trigonal Cd3Mg3SSe5 (space group #156) was studied in PBE, where its a-axis length equals 4.290 Å and its c-axis lattice parameter equals 20.84 Å.
Within PBE, Ta on the vanadium site (Ta_{V}) in tetragonal Zr3VN4 (space group #123) (1 out of 4) is found to have an a-axis length of 4.530 Å, a c-axis lattice parameter of 4.531 Å, an avg. dopant–NN distance (6 neighbors) of 2.260 Å and a lattice volume change on a per-atom basis of 0.432 %.
Ge on the As site (GeAs) in CuAu-I-type GaSb0.5As0.5 (1 out of 8) was studied in PBEsol, where its a-axis length equals 4.159 Å, its c-axis lattice parameter equals 5.907 Å, its avg. dopant–NN distance (4 neighbors) equals 2.450 Å and its lattice volume change on a per-atom basis equals -0.172 %.
As on the S site (AsS) (next to 3 Sn) in trigonal ZrSnS2Se2 (space group #156) (1 out of 8) was studied in PBE+D3(BJ), where its a-axis length equals 3.727 Å, its c-axis lattice parameter equals 11.87 Å, its avg. dopant–NN distance (3 neighbors) equals 2.704 Å and its lattice volume change on a per-atom basis equals 0.085 %.
Within PBEsol, tetragonal ordered Hf0.5Zr0.5O2 (space group #88) is found to have an a-axis length of 5.048 Å, a c-axis lattice parameter of 10.31 Å, a volumetric mass density of 8.439 g/cc, a ⟨dNN⟩ of 2.060 Å and a mean interatomic distance between hafnium and its 4 nearest neighbouring atoms of 2.056 Å.
Within PBEsol, dhcp Al is found to have an a-axis length of 2.834 Å, a c-axis lattice parameter of 9.343 Å, a volumetric mass density of 2.758 g/cc, a ⟨dNN⟩ of 2.834 Å and a minimum interatomic distance of 2.834 Å. As measured, Al (Fm-3m) has a density of 2.699 g/cm³ (298 K, hard drawn).
Within LDA, F on the O site (F_{O}) (next to 1 Nb and 2 V) in monoclinic Nb2WVO8 (space group #10) (with 12.5% fluorine) is found to have an a-axis length of 4.882 Å, a b-axis lattice constant of 2.751 Å, a c-axis lattice parameter of 9.718 Å, an avg. dopant–NN distance (3 neighbors) of 2.102 Å and a lattice volume change on a per-atom basis of 1.002 %.
Within PBEsol, Cu on the Ni site (CuNi) in millerite (NiS) (with 6.67% copper) is found to have an a-axis length of 9.428 Å, a c-axis lattice parameter of 3.111 Å, an avg. dopant–NN distance (7 neighbors) of 2.393 Å and a lattice volume change on a per-atom basis of 0.898 %.
Within PBEsol, orthorhombic Ni5Al3 (space group #65) (biaxially strained by -2% in the (001) plane (tetragonal {110})) is found to have an a-axis length of 6.449 Å, a b-axis lattice constant of 7.241 Å and a c-axis lattice parameter of 3.794 Å.
Within PBE, Ga substituting for Si in HfSiC2 (space group R3m) (under +2.25% of biaxial strain in the (0001) plane (on the ordered crystal's own axes), 1 in 7) is found to have an a-axis length of 3.384 Å, a c-axis lattice parameter of 16.59 Å, an avg. dopant–NN distance (4 neighbors) of 2.188 Å and a lattice volume change on a per-atom basis of 0.019 %.
Within PBEsol, Y4InN5 (space group Immm) is found to have an a-axis length of 3.412 Å, a b-axis lattice constant of 4.831 Å, a c-axis lattice parameter of 16.89 Å, a volumetric mass density of 6.446 g/cc, a ⟨dNN⟩ of 2.390 Å and a minimum interatomic distance of 2.375 Å.
HfZrCN (space group P4/mmm) was studied in PBE, where its a-axis length equals 3.271 Å, its c-axis lattice parameter equals 4.622 Å, its volumetric mass density equals 9.931 g/cc, its ⟨dNN⟩ equals 2.311 Å and its minimum interatomic distance equals 2.311 Å.
Within PBEsol, PtTe (space group R-3m) is found to have an a-axis length of 3.957 Å and a c-axis lattice parameter of 19.91 Å. As measured, it has a = 3.963, c = 19.983 Å (ZrCl type, monoclinic structure described in idealised rhombohedral symmetry, hexagonal axes).
Within PBE+D3(BJ), monoclinic NbSnS4 (space group #10) is found to have an a-axis length of 5.597 Å, a b-axis lattice constant of 3.501 Å, a c-axis lattice parameter of 6.441 Å, a volumetric mass density of 4.471 g/cc, a ⟨dNN⟩ of 2.492 Å and a lattice angle β of the conventional cell of 90.73 degrees.
Within PBE+D3(BJ), trigonal ordered InTe0.25Se0.25S0.5 (space group #156) is found to have an a-axis length of 4.031 Å and a c-axis lattice parameter of 16.66 Å.
Within PBEsol, monoclinic ZrSi3O8 (space group #5) is found to have an a-axis length of 7.476 Å, a b-axis lattice constant of 7.612 Å and a c-axis lattice parameter of 7.532 Å.